First-principles data

| crystal | space group | case | method | electron-phonon coupling λ |
|---|---|---|---|---|
| Li4Pd3Sc | Immm | - | linear response in r2SCAN | 0.29 |
| SrCo2In9 | P6/mmm | - | linear response in r2SCAN | 0.17 |
| InN2Y3 | P63/mmc | - | linear response in r2SCAN | 0.55 |
| LuPtSn | P-62m | - | linear response in r2SCAN | 0.25 |
| Al2Li3Zn | I41/amd | spin-orbit: if heavy | linear response in r2SCAN | 0.26 |
| Al4BaSm | F-43m | - | linear response in PBEsol | 0.49 |
| P2STb3 | Immm | - | linear response in r2SCAN | 0.23 |
| Al4Mo2Y | I4/mmm | - | linear response in r2SCAN | 0.26 |
| Cu3Pd2Tb | P6/mmm | - | linear response in r2SCAN | 0.19 |
| CuMg3Sc4 | P4/mmm | - | linear response in PBEsol | 0.41 |
| Ga5GeRu6 | Cmmm | - | linear response in r2SCAN | 0.77 |
| C2HoNi | Amm2 | - | linear response in r2SCAN | 0.58 |
| Rh7Si6Zr4 | Im-3m | - | linear response in r2SCAN | 0.39 |
| CaHfPt2 | P4/mmm | - | linear response in r2SCAN | 0.36 |
| Al8BC5 | R-3m | - | linear response in r2SCAN | 0.31 |
| Cu7Ge3 | C2/m | - | linear response in r2SCAN | 0.39 |